Calculated properties

MoO2Cl2 on GaN(10-10) (F on every top Ga, H on every top N, one each), molecular adsorption, coverage 1.01 nm⁻²; r2SCAN+rVV10 (remark: at best metastable, as a reacted form is lower in r2SCAN+rVV10); energy cost of deforming the surface to its adsorbed geometry 0.13 eV; adsorbate preparation energy 0.74 eV; interaction energy of the deformed adsorbate and surface -1.97 eV; E_ads,nl (nonlocal dispersion part of the adsorption energy) -0.42 eV; change in zero-point energy upon adsorption 0.03 eV; maximum harmonic frequency of the adsorbate 1045 cm-1
amorphous In-Ga-Zn oxide (In:Ga:Zn = 3:1:1), H atom (of a hydroxyl; nearest O at 0.999 and 1.60 Å; its O has Zn at 1.91 Å (which has 5 O), In at 2.15 Å (6 O), In at 2.59 Å (6 O)) at interstitial H (charge -1; as a hydroxyl; nearest metals Zn at 2.3 Å, In at 2.4 Å, In at 2.5 Å, In at 3.0 Å and In at 3.2 Å); LAK on r2SCAN geometries (remark: such values missed their lab check, which had only other elements; a learned potential made the glass; it may ionize in a larger cell; metals trap two of the electrons, and in HSE06 such forms are almost never as stable as charge +1); ²H quadrupolar coupling constant (C_Q) 0.186 MHz; asymmetry η_Q of the quadrupole coupling tensor 0.09
reactant complex of the gas-phase protolysis Ni(tmeda)ClF + HF → Ni(tmeda)F2 + HCl, triplet; tmeda: tetramethylethylenediamine; ωB97X-D3(BJ); r_Ni–Cl (bond cleaved in the reaction) 2.20 angstrom; bond order (Mayer) of the Ni–Cl bond broken on going from reactants to products 0.88; r_H–F (bond cleaved in the reaction) 0.99 angstrom; bond order (Mayer) of the H–F bond broken on going from reactants to products 0.80; nickel–fluorine distance for the bond that the reaction forms 3.72 angstrom; Mayer bond index of the Ni-F bond that the reaction creates 0.00
amorphous La2Si2O7, reaction La-O + CH3OH → La-OCH3 + H-O of one molecule with one La-O bond, at one 2.74 Å bond picked as typical, with the attacked La bonded to 7 O, and the leaving O to 4 La at angles of 94°, 105° and 133° to the bond, at the transition state; r2SCAN+rVV10 (remark: a learned potential made the glass; other bonds change too); magnitude of the imaginary frequency with all other glass atoms fixed 286 cm-1; distance between the attacked La and the leaving O 3.98 angstrom; distance from the molecule-derived O to the attacked La site 2.47 angstrom; distance of the transferred hydrogen atom from the molecule's oxygen atom 1.01 angstrom; distance between the leaving-group oxygen and the transferring hydrogen 1.60 angstrom
PZT 50/50 (Pb2ZrTiO6) in R3m, Ni_Ti, growth conditions chosen to minimise the dopant's formation energy, chemical potentials of -1.31 eV (Ni) and -8.05 eV (Ti) referenced to the elements; r2SCAN with HSE06 band edges (remark: not checked against measurements); formation energy at the VBM for charge state +2 1.21 eV; formation energy at the VBM for charge state +1 1.76 eV; formation energy at the VBM for charge state 0 1.63 eV; formation energy at the VBM for charge state -1 2.68 eV; formation energy at the VBM for charge state -2 3.78 eV; formation energy at the VBM for charge state -3 7.93 eV
otherwise unpassivated Ge(001)-(2×1), reaction AsH* → As* + H* (decomposition of an adsorbed fragment; the group's H moves to a surface Ge atom that is two bonds from its site) bridging the two atoms of one dimer (Ge and Ge), 2.56 nm² supercell; transition-state theory on rev-vdW-DF2//r2SCAN+rVV10 (remark: r2SCAN+rVV10 missed its lab check on barriers); log10 of the rate constant in s⁻¹ at 300 °C 4.3; log10 of the rate constant in s⁻¹ at 400 °C 5.5; log10 of the rate constant in s⁻¹ at 500 °C 6.5
unpassivated (110) face of rutile-structured GeO2, ordered monolayer of the amine C12H27N (R-NH2 → RNH2*, R = dodecyl), packing density 3.74 molecules/nm², 2 per supercell; rev-vdW-DF2 (remark: not checked against measurements; sensitive to the slab's thickness); ΔE_rxn per molecule (vs uncoated surface + gas, negative if favourable) -2.43 eV; SAM formation energy per area vs the unfunctionalized surface and gas-phase precursor (favorable when negative) -9.1 eV/nm²
reaction HfCpCl3* → Hf(cyclo[CCHCHCHCH])Cl3* + H* on Hf/N-terminated HfN(100); RPBE//rev-vdW-DF2 (remark: this method puts whole depositions too far uphill); reaction energy with each species adsorbed separately -0.53 eV
gaseous GaCpMe2, name: (cyclopentadienyl)dimethylgallium; G0W0@ωB97X-D3(BJ)//ωB97X-D3(BJ) (remark: not checked against measurements); electron binding energy of occupied level 8, numbered downward from the highest with degenerate levels taken together 14.5 eV; electron binding energy of occupied level 9, numbered downward from the highest with degenerate levels taken together 17.2 eV; electron binding energy of occupied level 10, numbered downward from the highest with degenerate levels taken together 17.8 eV; electron binding energy of occupied level 11, numbered downward from the highest with degenerate levels taken together 21.7 eV; electron binding energy of occupied level 12, numbered downward from the highest with degenerate levels taken together 22.2 eV; electron binding energy of occupied level 13, numbered downward from the highest with degenerate levels taken together 25.4 eV
wurtzite aluminum nitride in P63mc, Ti_Al–Si_Al complex, charge 0, spin 1, about C1 symmetry, nucleus: Al with 4 N at 1.83 to 1.90 Å, 3.16 Å from the atom with the most spin; r2SCAN on HSE06 geometries; e²qQ/h of ²⁷Al -4.04 MHz; Voronoi atomic spin population ρ 0.010 electrons
bare GaAs (110) substrate, surface Ga atom (bonded to 3 As, and to O of the adsorbate; 0.5 Å below the adsorbate-free surface's top heavy atom) beside reacted H2O2 (split into H2O (on Ga) and O (on As and Ga)), θ = 0.74 nm⁻²; r2SCAN on r2SCAN+rVV10 geometries (remark: other products may be lower); ground-state QTAIM charge of Ga 0.82 e; Q_Bader of Ga (final state, incl. core-hole charge) 0.78 e
x = 1.5 composition of a-SiOₓ modeled by Si44O66, reaction Si-Si + HCl → Si-Cl + H-Si of one molecule with one Si-Si bond, at one 2.42 Å bond picked for a low product, with the attacked Si bonded to 2 O and 2 Si, and the leaving Si to 2 O and 2 Si at angles of 102°, 111° and 117° to the bond, in the product; r2SCAN+rVV10 (remark: the glass is a bond-switching model); distance d between the Si at the site of attack and the leaving Si 4.32 angstrom; distance from the molecule-derived Cl to the attacked Si site 2.05 angstrom; distance of the transferred hydrogen atom from the molecule's chlorine atom 4.76 angstrom; distance between the leaving-group silicon and the transferring hydrogen 1.49 angstrom
one H atom on free-standing graphene with a trivacancy; r2SCAN+rVV10 (remark: not checked against measurements; roughly relaxed, and needn't be a minimum or a saddle); E_rel at the neck of the widest channel, free-atom reference -4.01 eV
non-crystalline In–Ga–Zn oxide with [In]:[Ga]:[Zn] = 1:4:1, O atom (bonded to 3 Ga; 3.65 Å from the defect) at an O vacancy (charge +2; the missing O was bonded to 2 Ga and 1 Zn; nearest metals Ga at 1.6 Å, Ga at 2.4 Å, Zn at 2.7 Å, Ga at 3.0 Å and Ga at 3.5 Å); LAK on r2SCAN geometries (remark: such values missed their lab check; a learned potential made the glass; includes a lasting rearrangement of the glass); NQCC C_Q for ¹⁷O 5.05 MHz
hydroxylated α-cristobalite SiO2(101) (single silanols, 4.9 OH/nm²), N atom (in C2H6NSb; bonded to 2 C and Sb) of the adsorbed product of the step O-Sb(NMe2)2* + H → O-Sb(NMe2)* + HNMe2 (earlier: Sb(NMe2)3 binds at O-H and loses NMe2 as HNMe2), θ = 0.61 nm⁻²; r2SCAN on r2SCAN+rVV10 geometries (remark: the product may have lower forms; less sure, as electrons probably drifted into a level that the hole pulls down); Q_Bader of N (final state, incl. core-hole charge) -1.20 e; local spin magnetic moment on N in the core-hole state 0.02 μ_B; Bader electron gain ΔN of the adsorbate in response to core ionization (overestimates the transferred charge) 0.14
3C-SiC in F-43m, vanadium (V, which isn't a vacancy) on Si's site, 3C polytype, charge 0, spin 1/2, about D2d symmetry, nucleus: Si with 4 C at 1.87 to 1.89 Å, 3.1 Å from the atom with the most spin, mean of 8 alike; PBEsol on HSE06 geometries (remark: not a gapped ground state in this method); Voronoi atomic spin population ρ 0.009 electrons